MgCp2 adsorbed on fluorinated rutile SnO2(110), with 4.7 terminal F and 4.7 bridging F per nm², coverage 0.78 per nm², intact by RPBE-D3//r2SCAN+rVV10 (remark: not checked against measurements; partly dissociated, with a bond stretched by over 18%; the gap nearly closes, so it's sensitive to the cell and method; depends on the slab's thickness; at best metastable, as a reacted form is lower in r2SCAN+rVV10) → adsorption energy E_ads (negative = exothermic) -2.36 eV
monoclinic HfO2 (P21/c), Si on Hf's site next to interstitial Cu, charge 0, spin 1/2, about C1 symmetry, nucleus: O with 1 Si at 1.64 Å and 2 Hf at 2.10 to 2.17 Å, 3.36 Å from the atom with the most spin by r2SCAN on HSE06 geometries → nuclear quadrupole coupling constant of ¹⁷O -2.61 MHz, N↑ − N↓ in the atom's Voronoi cell 0.038 electrons
amorphous Ga2O3 (a-Ga2O3), 108 O atoms, defect-free, quenched sample 7 by r²SCAN (remark: not checked against measurements; a learned potential made the glass) → standard deviation of per-atom O 1s binding-energy shifts in the initial-state approximation 0.42 eV, most negative initial-state O 1s XPS chemical shift from the mean binding energy -1.11 eV, largest upward shift of the O 1s core-level binding energy from its site-averaged value (initial-state model) 0.90 eV
C2 Si1 Ti3 (P63/mmc), Sn interstitial (Sn_i) by PBEsol on r2SCAN geometries (remark: not checked against measurements; it pushes an atom of Si off its site) → Sn defect formation energy (reference: elemental bulk Sn) 1.48 eV
NH2NH* on Ru(10-15) at an acac precoverage of 1.8 nm⁻², 1.69 nm² cell, acac: acetylacetonate by r2SCAN+rVV10//rev-vdW-DF2 (remark: the same calculation in rev-vdW-DF2 missed its lab check on clean surfaces) → formation energy w.r.t. NH3(g) + H2(g) -0.25 eV
polar orthorhombic (Pca21) Hf0.25Zr0.75O2 with Si on 3.12% of the cation sites, stress-free, one quasi-random Zr24Hf7SiO64 cell, lowest unconstrained path found for polarization reversal in 32 formula units by r2SCAN+rVV10 (remark: not checked against measurements) → polarization switching barrier 7.6 meV per formula unit
clean (100)-oriented tungsten surface, one impact of a neutral 8 eV He atom, incident along the normal, on a line that passes 1.29 Å from W at the top and 1.64 Å from W at the top, slab at 0 K by RPBE molecular dynamics (remark: not checked against measurements; the slab relaxed to another structure in this functional; one trajectory, not a mean) → kinetic energy Ek of He after scattering from the surface 6.76 eV, energy ratio E1/E0 of the scattered He projectile 84.5 %
atomic H on RuAl(100), Al termination, precovered by 11.2 H per nm², 1.61 nm² cell by RPBE//rev-vdW-DF2 (remark: the same calculation in rev-vdW-DF2 missed its lab check on clean surfaces; the clean surface's cell may differ in width) → adsorption energy difference from the bare surface (positive if weaker) 0.05 eV
IrF3_ads on iridium (100) by detailed balance with unit sticking on r2SCAN+rVV10//rev-vdW-DF2 (remark: the same calculation in rev-vdW-DF2 missed its lab check on binding energies) → common logarithm of the desorption rate coefficient k_des in s⁻¹ at 200 °C -32.0, common logarithm of the desorption rate coefficient k_des in s⁻¹ at 300 °C -23.3, common logarithm of the desorption rate coefficient k_des in s⁻¹ at 400 °C -17.2
ZrS2-supported HfSSe layer (S-Hf-Se bottom to top) in AbC BcA registry, sites lettered from the bottom, anions in capitals, strained to a common lattice by LDA (remark: not checked against measurements) → stacking energy relative to AbC AbC 37.71 meV per unit cell, vdW gap d_vdW (atomic plane to atomic plane) 2.972 Å, electrostatic potential offset between vacuum plateaus (top minus bottom) -22.5 mV, interlayer shear phonon frequency with the layers treated as rigid 8.0 cm⁻¹, out-of-plane rigid-layer mode frequency 33.7 cm⁻¹
single Ti atom adsorbed on clean GaAs(110) by r2SCAN+rVV10 (remark: this method missed its lab check on barriers; the adatom is metastable, as it's lower once it enters or rearranges the surface; it may sink or react before it hops; it lies within the top layers, so is no ordinary adatom; functionals disagree on its spin) → minimum activation energy for surface diffusion by hopping 0.751 eV, Ea for hopping along the second-fastest diffusion direction 1.172 eV
cubic Sc2O3 (Ia-3), F–N complex (FO–NO), in its lowest form at each charge by r²SCAN (remark: its two charges lie on unlike sites or axes; not checked against measurements) → transition level ε(+/0) measured from the VBM 1.23 eV, pressure coefficient of ε(+1/0) − EV -1 meV/GPa, pressure dependence of the (+1/0) level depth below EC, d(EC − ET)/dP 9 meV/GPa
rutile TiO2 (P42/mnm), Ir replacing Ti (IrTi), charge 0, spin 1/2, about C2h symmetry, nucleus: O with 1 Ir at 1.96 Å and 2 Ti at 1.97 to 1.98 Å, 1.96 Å from the atom with the most spin, mean of 2 alike by HSE06 → oxygen-17 hyperfine interaction tensor eigenvalue closest to zero 7.87 MHz, ¹⁷O principal hyperfine coupling constant (middle by magnitude) 9.37 MHz, principal component of A(¹⁷O) with the largest absolute value -28.9 MHz, core spin-polarisation contribution to A_iso(¹⁷O) 9.60 MHz
interstitial O near the interface of HfSiO4 on Si(001), 0.5 Å into the Si from interface 2, the lower (001) face of Si against HfSiO4, bonded to 3 Si at charge +2, bonded to 2 Si at charge -2 by HSE06 (remark: one site in one model; a metastable level; its rebonding leaves an atom further out short of a bond; this method missed its lab check) → thermodynamic charge-state transition energy (-1/-2) from the top of the silicon valence band 0.96 eV, thermodynamic transition level (-1/-2), energy below the conduction band minimum of Si 0.16 eV, defect level (-1/-2) above EV of a-HfSiO4 4.30 eV, (-1/-2) charge transition level below the CBM of amorphous HfSiO4 1.60 eV
bare GaSb(110), etch step CH2F2(g) → CH2F (on 1 Sb) + F (on 1 Ga) (CH2F2 breaking its C-F bond), 1.58 nm² cell by r2SCAN+rVV10 (remark: charges from the smooth valence density) → net Bader charge on the atoms originating from the gas at the transition state -0.28 e, total Bader charge of the gas-derived atoms in the adsorbed product state -0.98 e
hydroxylated hexagonal La2O3(0001), with 10.0 OH per nm², C atom (in C8H20N2OTa; bonded to 3 H and C; one of 5 alike) of the adsorbed product of the step O-Ta(NtBu)(NEt2)2* + H2O → O-Ta(NtBu)(NEt2)(OH)* + HNEt2 (earlier: Ta(NtBu)(NEt2)3 binds at O-H and loses NEt2 as HNEt2), coverage 0.83 per nm² by HSE06 ΔSCF on r2SCAN+rVV10 geometries (remark: its lab check passed, but had no case like this; one of several forms of this termination; the surface is metastable, as it has a lower form; the product may have lower forms; a little less sure, as it converged slowly) → C 1s binding energy (referenced to the vacuum level of the adsorbate-free surface, calibrated to one measured line) 288.39 eV
bare (111)-oriented rhodium surface, ordered monolayer of the thiol C11H24S (R-SH → RS* + ½ H2, R = undecyl), 5.36 molecules per nm², 1 per cell by BEEF-vdW on rev-vdW-DF2 geometries (remark: not checked against measurements) → average reaction energy per adsorbate (uncoated surface and gas as reference, negative = favourable) -2.22 eV, work function of the unfunctionalized surface 5.36 eV
Nb1 Si2 (P6222), free-standing [2-1-10] NW (diameter 0.59 nm), 9 atoms per repeat, as Nb3Si6 by RPBE on rescaled r2SCAN geometries (remark: not checked against measurements; partly reconstructed from the ideal cut) → excess energy with respect to bulk at 0 K 1.144 eV/atom, excess energy per unit nominal surface area at 0 K 1.82 J m-2
m-ZrO2, C–Nb complex (CO–NbZr), charge +3, on the O site with 3 Zr at 2.05 to 2.16 Å, atom: C with 2 O at 1.49 to 1.50 Å, 1 Nb at 2.03 Å and 2 Zr at 2.41 to 2.81 Å, part of the defect by r2SCAN ΔSCF (remark: such values missed their lab check; less sure, as charge may have moved towards the hole) → C 1s core-level binding energy shift relative to interstitial C in charge state +4 -5.83 eV, final-state component of the C 1s CLS (vs. C_i with q = +4) -0.99 eV
amorphous In-Ga mixed oxide with a molar In-to-Ga ratio of 1:1, O atom (neighbours Ga at 1.83 Å (which has 3 O), In at 2.06 Å (6 O), In at 2.10 Å (5 O); 2.4 Å from the defect) at an O vacancy holding one H (charge -1; as H on metal; the missing O was bonded to 1 In and 3 Ga; nearest metals In at 1.5 Å, Ga at 1.7 Å, Ga at 2.1 Å, Ga at 2.7 Å and Ga at 3.0 Å) by r²SCAN (remark: such values missed their lab check; a learned potential made the glass; metals trap two of the electrons, and in HSE06 such forms are almost never as stable as charge +1; includes a lasting rearrangement of the glass; the sign means little, as η is near 1) → ¹⁷O quadrupole coupling C_Q (eQV_zz/h) -4.23 MHz, electric field gradient asymmetry parameter 0.87
reaction Ti(CH3CH(CH3)O)* → Ti(CH3CH(CH2)O)* + H* on Si/Ti-terminated Ti5Si3(0001) by r2SCAN+rVV10//rev-vdW-DF2 (remark: the same calculation in rev-vdW-DF2 missed its lab check; run without spin, with rev-vdW-DF2's change with spin added; the program warned about an electronic state) → ETS − EIS, with the adsorbed reactant as initial state 0.63 eV
a shorted capacitor of polar (Pca21) ZrO2 (001) between W(110) electrodes, 8 cation planes thick, bcc W strained to fit the film, abrupt single-domain model, polarization counted from cubic fluorite, with 1/2 N added for each outermost cation at its top interface, polarized toward the top interface, planes counted from the interface that the polarization points away from by r2SCAN+rVV10 (remark: not checked against measurements) → mean net Bader charge on the cations of cation layer 1 2.45 e, mean net Bader charge on the cations of cation layer 2 2.68 e, mean net Bader charge on the cations of cation layer 3 2.68 e, mean net Bader charge on the cations of cation layer 4 2.68 e, mean net Bader charge on the cations of cation layer 5 2.68 e, mean net Bader charge on the cations of cation layer 6 2.68 e
Si–N scission by OH⁻(aq) at SiF2-NH in cyclo-SiF2NH(SiH2NH)3 (Si3N4 cluster model), 3 further explicit waters, etchant at 1 mol/L, a second alternative to the lowest path found, associative path by PBE0-D3(BJ)/SMD//B3LYP-D4 (remark: this method missed its lab check; ωB97M-V's Si-N barriers are far below those from measured etch rates) → Gibbs energy of activation at 25 °C taken as the largest increase from the reactants or any preceding minimum 58.3 kJ mol⁻¹
amorphous HfO2 between Ti3AlC(001) electrodes, O atom (bonded to 4 Hf at 2.04 to 2.56 Å; 3.2 Å from the defect's centre; 4.5 Å into the amorphous HfO2 from the electrode's outer plane) at F on O's site (1.8 Å into the amorphous HfO2 from the electrode's outer plane) in a stack by LAK ΔSCF on r2SCAN geometries (remark: atoms' shifts narrowly missed their lab check; one small model of the interface; the stack's own moments are left out; the shift's zero is unsure by a few tenths of an eV) → O 1s XPS chemical shift from the mean binding energy 3–5.5 Å from the metal electrode in defect-free amorphous HfO2 -0.23 eV
Mo(110) + 0.5 ML O (3-fold hollow, 2×1), one impact of a neutral 35 eV Ar atom, incident along the normal, aimed at a point 0.1 Å from the middle of the widest gap between the top atoms, on a line that passes 1.57 Å from Mo 0.1 Å below the top and 1.60 Å from Mo 0.1 Å below the top, slab at 0 K, depths below the host's highest atom, negative above it by r2SCAN molecular dynamics (remark: one trajectory, not a mean) → nearest-neighbor distance of the projectile at t = 1 fs 3.78 Å, nearest-neighbor distance of the projectile at t = 6 fs 3.35 Å, nearest-neighbor distance of the projectile at t = 11 fs 2.99 Å, nearest-neighbor distance of the projectile at t = 16 fs 2.52 Å, nearest-neighbor distance of the projectile at t = 21.1 fs 2.07 Å, nearest-neighbor distance of the projectile at t = 27.8 fs 1.76 Å
(101) surface of α-cristobalite SiO2 with 4.9 Q³ silanols per nm², reaction O-AlMe2* + MeOH → O-AlMe(OMe)* + CH4 (co-reactant's ligand exchange; following O-H* + AlMe3 → O-AlMe2* + CH4; the grafted Al is bonded to one O and one OH of the surface), 1.63 nm² cell by r2SCAN+rVV10 → position of the slab's highest filled level on the vacuum scale prior to the reaction step -6.67 eV, energy of the slab's lowest unoccupied state relative to the vacuum level before reaction -1.56 eV, change in outward electric dipole moment per cell on forming the activated complex from the unreacted surface 0.52 e Å
β-phase ZrF4(100), ligand transfer F* + B(CH3)3 → CH3* + BF(CH3)2, which hands CH3 to a top Zr atom (originally bonded to 6 F), 1.54 nm² cell by transition-state theory on r2SCAN+rVV10 (remark: this method missed its lab check on barriers; a lower path may exist; the products lie above the transition state) → common logarithm of the reaction frequency per free site in s⁻¹ at 150 °C, gas supplied at 1 Torr -2.8, common logarithm of the reaction frequency per free site in s⁻¹ at 250 °C, gas supplied at 1 Torr -2.4, common logarithm of the reaction frequency per free site in s⁻¹ at 350 °C, gas supplied at 1 Torr -2.1, log10 of the rate constant (s⁻¹) from the adsorbed state at 150 °C 5.4, log10 of the rate constant (s⁻¹) from the adsorbed state at 250 °C 6.4, log10 of the rate constant (s⁻¹) from the adsorbed state at 350 °C 7.1
S3 Se1 Zn4 (P-43m), As replacing S (AsS), an ordered alloy by r2SCAN with HSE06 band edges + a polaron self-interaction correction (remark: may be too deep; the host's gap may be too narrow; this method missed its lab check) → transition level ε(0/-) measured from the VBM 1.11 eV, transition level ε(0/-) measured down from the CBM 1.92 eV
an O vacancy near the interface of orthorhombic Hf0.5Zr0.5O2(100) on amorphous Al2O3, 1.3 Å into the amorphous Al2O3 from interface 1, total charge 0, reaction: the O vacancy + H2 → 2 H on its cations by HISS (remark: one path at one site in one model; the reactants have a lower arrangement; not checked against measurements) → EIS − E(site⁰) − E(H2, gas) 1.53 eV
bilayer of WSiGeN4 (N-Ge-N-W-N-Si-N from the bottom) on MoSi2N4 in AbBcBbA BcCaCcB stacking, sites lettered from the bottom, anions in capitals, strained to a common lattice by HSE06 on r2SCAN+rVV10 geometries (remark: not checked against measurements) → theoretical Eg 2.1 eV
amorphous In-Zn oxide (In:Zn = 5:1), In atom (bonded to 6 O at 2.06 to 2.46 Å), defect-free, quenched sample 5 by HSE06 on r2SCAN geometries (remark: such values missed their lab check, which had only other elements; a learned potential made the glass) → ¹¹⁵In nuclear quadrupole coupling constant (C_Q) 178 MHz
C1 Si1 (P63mc), Cr replacing Si at the C-core Frank partial of vacancy type, 4H polytype, Burgers vector 1/4[0001], line along ⟨11-20⟩, fault plane (0001), lowest core structure found, one defect per 12.3 Å of line by r²SCAN (remark: this method missed its lab check in Si) → dislocation binding energy for a Fermi level 0.57 eV above the valence band maximum, positive if attractive 1.55 eV, dislocation binding energy for a Fermi level 1.74 eV above the valence band maximum, positive if attractive 1.73 eV